crystal	space group	case	functional	remark	substitution energy [eV]
rhombohedral Pb₂AlLiO₆	R3	Hg_Li, 1 in 4	r²SCAN	-	4.18
BaPt2Cd4	P42/mnm	Hg substituting for Cd, 1 in 16	HSE06	-	0.13
monoclinic Pd₄La₃Ge₄	C2/m	Si_Ge (5-fold site), 1 in 12	r2SCAN+SOC	doubtful: it includes the strain energy of another functional's geometry	-0.21
infinite-layer SrCuO2	P4/mmm	Pb substituting for Sr, 1 in 8	PBEsol	-	4.14
tetragonal Ti₂CuSb₃	P-4m2	Ge_Sb (5-fold site), 1 in 12	PBEsol	-	0.52
monoclinic Al₄Ga₂AsSb₅	C2	Te_Sb (site 2 of 5), 1 in 15	PBEsol	doubtful	0.08
cubic ZrN	-	Ca_Zr, 1 in 27	rev-vdW-DF2	doubtful: it includes the strain energy of another functional's geometry	1.00
scheelite-type MoCaO₄	I4₁/a	Zn_Mo, 1 in 4	optB88-vdW	doubtful: it includes the strain energy of another functional's geometry	10.40